Simulation summary

Formula; Space group; System; experimental value; Theory; Remark; Result
GeSc4Te7; P-3m1, trigonal; -; -; MACE-MPA-0 (machine-learned potential); doubtful: it includes the strain energy of another functional's geometry; formation energy -0.97 eV/atom
zinc-blende InP; -; -; band gap = 1.34 eV (298 K); GW (G0W0 from PBE); -; calculated smallest direct gap 1.038 eV
IrTiO3; R3c, rhombohedral; -; -; PET-OMat-S (machine-learned potential); without LO-TO splitting; highest zone-center phonon 536 cm-1
MoSnTe4; P-3m1, trigonal; -; -; DFT-LDA; -; density of states within about 0.2 eV of the Fermi level 0.797 states/eV per atom
SnPdAg2; Pm, monoclinic; uniaxial strain ∥ [001]: -3%; -; DFT (PBEsol); -; "longest distance from Sn to its first shell of neighbours 3.149 Å; mean transverse strain 1.128 %"
Pt2TiS2Se4; -; 2D sheet, uniaxially strained by -2% along a shortest lattice vector; -; DFT (PBE); doubtful; ionization potential 5.37 eV
CoPtGeSi; Pm; -1.5% biaxial strain in the (001) plane; -; DFT (PBE); -; "longest distance from Ge to its first shell of neighbours 2.827 Å; strain normal to the (001) plane 1.525 %"
zinc-blende AlAs; -; under biaxial strain of +1.5% in the (001) plane; unstrained AlAs (zincblende, F-43m): electronic permittivity = 8.16; DFT (PBEsol); -; "lowest optical phonon at the zone centre (negative if imaginary) 345.2 cm⁻¹; mean electronic relative permittivity 9.693"
SnGeBi2Te5; R3m, rhombohedral; -; -; optB88-vdW; -; "hole mass (harmonic mean over directions) 0.674 m_e; shear modulus (Hill average) 13.00 GPa; Young's modulus (Hill average) 33.72 GPa; elastic constant C11 55.98 GPa; elastic constant C12 20.58 GPa"
NbP; P-6m2; -; -; SCAN; -; "density of states within about 0.2 eV of the Fermi level 0.239 states/eV per atom; mean Fermi velocity 3.343 10⁵ m/s"
half-Heusler PtYSb; -; -; -; PET-OMat-S (machine-learned potential); without LO-TO splitting; highest zone-center phonon 175 cm-1
CuCoSi2; Pmc2_1, orthorhombic; under biaxial strain of +1.5% in the (001) plane; -; PET-OMAD-S (machine-learned potential); -; "energy relative to the unstrained cell 3.420 meV/atom; mean in-plane stress, positive in tension 2.954 GPa"
TiP; P-6m2, hexagonal; -; -; DFT (PBEsol); -; volume 15.3 Å³/atom
RuTiBa2O6; Fm-3m, cubic; +3% [110]/[001] shear strain; -; DFT (PBE); -; magnetic moment 0.20 μB/atom
ordered Sc0.5Al0.5N; P-6m2, hexagonal; -; -; DFT (PBEsol); -; "lattice constant a 3.516 Å; lattice constant c 4.329 Å; density 3.580 g/cm³; mean distance to the nearest neighbour 2.030 Å"
CsCl-type CoSi; -; -; -; PET-OMat-S (machine-learned potential); -; volume 10.8 Å³/atom
Ag2O3; Pn-3m, cubic; -; -; WC; -; calculated band gap 0.00 eV
Nb3V3As2; R32; -0.8% uniaxial strain along [11-20]; -; DFT (PBE); -; volume 15.2 Å³/atom
Ti2LaKO6; P4/mmm, tetragonal; under biaxial strain of -0.8% in the (001) plane; -; DFT (PBE); -; "energy relative to the unstrained cell 1.682 meV/atom; mean in-plane stress, positive in tension -2.538 GPa"
Zr2GeO6; P-3m1, trigonal; -; -; SevenNet-l3i5+D3(BJ) (machine-learned potential); -; volume 10.6 Å³/atom
AlYO3; Imma, orthorhombic; ε = +1.5% along [001], all other strain components zero; -; LAK; -; calculated smallest direct gap 5.032 eV
Ta3HfC2O2; P3m1, trigonal; -; -; DFT (PBE); -; volume 11.7 Å³/atom
ordered In0.5Ga0.5S0.5Se0.5; -; 2D sheet, uniaxially strained in-plane by +2.4%, normal to a shortest lattice vector; -; HSE06@PBE; doubtful; electron affinity 4.58 eV
ordered NbS0.75SeTe0.25; P3m1, trigonal; keeping the Mo4S3Se4Te lattice; -; rev-vdW-DF2; doubtful; density of states within about 0.4 eV of the Fermi level 0.791 states/eV per atom
PtKCsCl3Br3; R3m, rhombohedral; -; -; DFT (PBE); -; electron effective mass 0.75 m_e
CrTiSr2O6; P4/mmm, tetragonal; -; -; DFT (PBEsol); -; formation energy -2.89 eV/atom
LaVB2; Pnma; -; -; DFT (PBE); -; volume 15.7 Å³/atom
Zr2Hf3C2N3; R3m, rhombohedral; under biaxial strain of -0.8% in the (0001) plane; -; PET-OMAD-S (machine-learned potential); -; volume 11.8 Å³/atom
B2 CoFe; Pm-3m; -; ordered moment = 3 μB (B2, for Fe, ordered alloy, approximate value, polarised neutron diffraction); r2SCAN meta-GGA; -; "density of states within about 0.2 eV of the Fermi level 0.363 states/eV per atom; mean Fermi velocity 5.713 10⁵ m/s; spin polarisation near the Fermi level -23.84 %; largest spin moment on one atom 3.044 μB"
GaAl2PAs2; Imm2; on the lattice of InAl2PAs2; -; HSE06@PBE; -; calculated band gap 1.77 eV
ordered Hf0.5Zr0.5O2; P2_1/c, monoclinic; -; -; DFT (PBE); -; energy relative to the Pc structure 36.06 meV/atom
ordered PbTi0.5Hf0.5O3; P4/mmm, tetragonal; -; -; r2SCAN meta-GGA; doubtful: it includes the strain energy of another functional's geometry; formation energy -2.70 eV/atom